Simulation summary

r2SCAN+rVV10 run on single Ni atom on freestanding 1H-MoS₂ monolayer with two adjacent S vacancies in the top S layer, adsorption geometry, approach from the underside (remark: this method missed its lab check) finished: out-of-plane position relative to the sheet center plane = -2.52 Å
r2SCAN+rVV10 run on one Na atom on a free-standing 1H-MoS₂ sheet with a MoS3 vacancy complex cut from the top side, three S neighbours of the missing Mo being absent, adsorbed from above (remark: this method missed its lab check) finished: out-of-plane position relative to the sheet center plane = 2.48 Å
r2SCAN+rVV10 run on single Rh atom on unsupported 1H-phase MoTe₂ monolayer with one substitutional O at an upper-face Te site, adsorption geometry, approach from the underside (remark: this method missed its lab check) finished: out-of-plane position relative to the sheet center plane = -2.91 Å
r2SCAN+rVV10 run on single Li atom on freestanding 1H-WS₂ monolayer with two adjacent S vacancies in the top S layer, at the highest point of the minimum-energy path through the sheet finished: out-of-plane position relative to the sheet center plane = -0.40 Å, q_Bader(Li) = 0.80 e, μ_Li (Hirshfeld) = 0.03 μ_B, net magnetic moment (spin) = 1 μ_B, shortest Li-S distance = 2.10 Å, shortest Li-W distance = 2.28 Å
r2SCAN+rVV10 run on one Mg atom on free-standing monolayer GaS with one S vacancy in the upper face, at the transition state for passing through finished: out-of-plane position relative to the sheet center plane = 0.45 Å, q_Bader(Mg) = 1.62 e, μ_Mg (Hirshfeld) = 0.00 μ_B, net magnetic moment (spin) = 0 μ_B, shortest Mg-S distance = 2.31 Å, shortest Mg-Ga distance = 2.59 Å
r2SCAN+rVV10 run on single V atom on Se-deficient freestanding monolayer 1T-PtSe₂, one Se atom removed from the top surface, adsorption geometry, approach from the underside (remark: this method missed its lab check) finished: out-of-plane position relative to the sheet center plane = -2.70 Å
r2SCAN+rVV10 run on one Cs atom on a free-standing octahedral (1T) PtS₂ monolayer missing one S atom from its upper face, adsorbed from above (remark: this method missed its lab check) finished: out-of-plane position relative to the sheet center plane = 3.17 Å
r2SCAN+rVV10 run on one Cu atom on a free-standing octahedral (1T) HfSe₂ monolayer missing one Se atom from its upper face, adsorbed from above (remark: this method missed its lab check) finished: out-of-plane position relative to the sheet center plane = 1.47 Å
rev-vdW-DF2 run on Bi adatom on a free-standing 1H-TaS₂ monolayer containing a single top-layer S vacancy, adsorption geometry, approach from the underside (remark: the same calculation in r2SCAN+rVV10 missed its lab check) finished: out-of-plane position relative to the sheet center plane = -3.19 Å
r2SCAN+rVV10 run on isolated Ag atom on defective free-standing ML GaSe (one V_Se, upper face), adsorption geometry, approach from the underside (remark: this method missed its lab check) finished: out-of-plane position relative to the sheet center plane = -4.02 Å
r2SCAN+rVV10 run on one Pb atom on free-standing monolayer 1H-MoS2 with one S vacancy in the upper face, where it lands from above (remark: this method missed its lab check) finished: out-of-plane position relative to the sheet center plane = 2.44 Å
r2SCAN+rVV10 run on isolated Ca atom on defective free-standing ML GaSe (one V_Se, upper face), adsorbed from above (remark: this method missed its lab check) finished: out-of-plane position relative to the sheet center plane = 3.46 Å
r2SCAN+rVV10 run on one Cr atom on free-standing monolayer 1T-PtS2 with one S vacancy in the upper face, where it lands from below (remark: this method missed its lab check) finished: out-of-plane position relative to the sheet center plane = -2.31 Å
r2SCAN+rVV10 run on single Al atom on unsupported 1H-phase WSe₂ monolayer with one substitutional O at an upper-face Se site, at the highest point of the minimum-energy path through the sheet finished: out-of-plane position relative to the sheet center plane = -0.77 Å, q_Bader(Al) = 2.11 e, μ_Al (Hirshfeld) = 0.08 μ_B, net magnetic moment (spin) = 1 μ_B, shortest Al-Se distance = 2.23 Å, shortest Al-W distance = 2.45 Å
r2SCAN+rVV10 run on one vanadium atom on an unsupported InSe monolayer with one selenium vacancy on the upper side, at the highest point of the minimum-energy path through the sheet finished: out-of-plane position relative to the sheet center plane = -1.97 Å, q_Bader(V) = 0.96 e, μ_V (Hirshfeld) = 2.70 μ_B, net magnetic moment (spin) = 3 μ_B, shortest V-Se distance = 2.43 Å, shortest V-In distance = 2.62 Å
r2SCAN+rVV10 run on isolated Fe atom on defective free-standing ML GaSe (one V_Se, upper face), adsorption geometry, approach from the underside (remark: this method missed its lab check) finished: out-of-plane position relative to the sheet center plane = -2.33 Å
r2SCAN+rVV10 run on single Pd atom on free-standing ML h-BN with an N-rich 5-7 tilt grain boundary (N-N bonds, misorientation 21.8°), at the highest point of the minimum-energy path through the sheet finished: out-of-plane position relative to the sheet center plane = 0.21 Å, q_Bader(Pd) = 0.47 e, μ_Pd (Hirshfeld) = 0.00 μ_B, net magnetic moment (spin) = 0 μ_B, shortest Pd-N distance = 1.92 Å, shortest Pd-B distance = 2.00 Å
r2SCAN+rVV10 run on one In atom on a free-standing octahedral (1T) SnS₂ monolayer missing one S atom from its upper face, at the lowest-energy site finished: out-of-plane position relative to the sheet center plane = -0.92 Å, q_Bader(In) = 1.33 e, μ_In (Hirshfeld) = 0.01 μ_B, net magnetic moment (spin) = 1 μ_B, shortest In-S distance = 2.43 Å
r2SCAN+rVV10 run on single Rh atom on unsupported 1H-phase WS₂ monolayer with one substitutional O at an upper-face S site, at the highest point of the minimum-energy path through the sheet finished: out-of-plane position relative to the sheet center plane = 0.26 Å, q_Bader(Rh) = 0.13 e, μ_Rh (Hirshfeld) = 0.39 μ_B, net magnetic moment (spin) = 1 μ_B, shortest Rh-O distance = 2.03 Å, shortest Rh-S distance = 2.27 Å
r2SCAN+rVV10 run on one Au atom on free-standing monolayer 1H-MoSe2 with a vacancy of one Mo and three of its Se neighbours (cut from the upper face), at the transition state for passing through finished: out-of-plane position relative to the sheet center plane = -1.40 Å, q_Bader(Au) = -0.23 e, μ_Au (Hirshfeld) = 0.08 μ_B, net magnetic moment (spin) = 1 μ_B, shortest Au-Se distance = 2.58 Å, shortest Au-Mo distance = 2.71 Å
r2SCAN+rVV10 run on one Mo atom on free-standing monolayer 1T-ZrS2 with one S vacancy in the upper face, where it lands from above (remark: this method missed its lab check) finished: out-of-plane position relative to the sheet center plane = 2.06 Å
r2SCAN+rVV10 run on isolated scandium atom on a free-standing hexagonal BN monolayer with a single nitrogen vacancy, adsorption geometry, approach from the underside (remark: this method missed its lab check) finished: out-of-plane position relative to the sheet center plane = -2.03 Å
r2SCAN+rVV10 run on one Hf atom on free-standing monolayer 1H-MoSe2 with one Se vacancy in the upper face, at the transition state for passing through (remark: the highest hop lies on one face, not in the crossing) finished: out-of-plane position relative to the sheet center plane = -2.71 Å, q_Bader(Hf) = 1.42 e, μ_Hf (Hirshfeld) = 0.62 μ_B, net magnetic moment (spin) = 2 μ_B, shortest Hf-Se distance = 2.38 Å, shortest Hf-Mo distance = 3.18 Å
r2SCAN+rVV10 run on one Sb atom on a free-standing octahedral (1T) HfSe₂ monolayer missing one Se atom from its upper face, at the highest point of the minimum-energy path through the sheet finished: out-of-plane position relative to the sheet center plane = -0.90 Å, q_Bader(Sb) = -0.38 e, shortest Sb-Se distance = 2.68 Å, shortest Sb-Hf distance = 2.72 Å, energy required to deform the sheet = 4.20 eV
r2SCAN+rVV10 run on isolated Pt atom on defective free-standing ML GaSe (one V_Se, upper face), adsorbed from above (remark: this method missed its lab check) finished: out-of-plane position relative to the sheet center plane = 2.43 Å
r2SCAN+rVV10 run on single Ag atom on freestanding 1H-WSe₂ monolayer with two adjacent Se vacancies in the top Se layer, adsorption geometry, approach from the underside (remark: this method missed its lab check) finished: out-of-plane position relative to the sheet center plane = -3.61 Å
r2SCAN+rVV10 run on one Al atom on a free-standing octahedral (1T) HfSe₂ monolayer missing one Se atom from its upper face, adsorption geometry, approach from the underside (remark: this method missed its lab check) finished: out-of-plane position relative to the sheet center plane = -3.24 Å
rev-vdW-DF2 run on Pd adatom on a free-standing 1H-NbS₂ monolayer containing a single top-layer S vacancy, adsorbed from above (remark: the same calculation in r2SCAN+rVV10 missed its lab check) finished: out-of-plane position relative to the sheet center plane = 1.64 Å
r2SCAN+rVV10 run on single In atom on free-standing ML h-BN with an N-rich 5-7 tilt grain boundary (N-N bonds, misorientation 21.8°), adsorption geometry, approach from the underside (remark: this method missed its lab check) finished: out-of-plane position relative to the sheet center plane = -2.88 Å
rev-vdW-DF2 run on Ag adatom on a free-standing 1H-TaS₂ monolayer containing a single top-layer S vacancy, adsorbed from above (remark: the same calculation in r2SCAN+rVV10 missed its lab check) finished: out-of-plane position relative to the sheet center plane = 1.90 Å
r2SCAN+rVV10 run on one Ir atom on free-standing monolayer 1H-WSe2 with two neighbouring Se vacancies in the upper face, at the transition state for passing through finished: out-of-plane position relative to the sheet center plane = -2.23 Å, q_Bader(Ir) = -0.18 e, μ_Ir (Hirshfeld) = 0.51 μ_B, net magnetic moment (spin) = 1 μ_B, shortest Ir-Se distance = 2.30 Å, shortest Ir-W distance = 2.36 Å
r2SCAN+rVV10 run on one Mo atom on a free-standing 1H-WS₂ sheet with a WS3 vacancy complex cut from the top side, three S neighbours of the missing W being absent, adsorbed from above (remark: this method missed its lab check) finished: out-of-plane position relative to the sheet center plane = 0.28 Å